DFT results

compound, space group, system, theory, remark, surface energy [J m-2]
Sc2Te3 (scandium(III) telluride), Immm, "(010)-oriented surface, 17.3 Å thick layer", DFT (r2SCAN), -, 0.29
YWN3, Pmc21, "(010) surface, 17.7 Å film", DFT-LDA, doubtful: it includes the strain energy of another functional's geometry, 1.26
ZnAlSbTe, R3m, "(11-20)-oriented surface, 8.7 Å thick layer", TM, doubtful: it includes the strain energy of another functional's geometry, 0.50
In2SnBr2I2, C2/m, "(110) surface, 12.4 Å film", PET-OMat-S (machine-learned potential), -, 0.08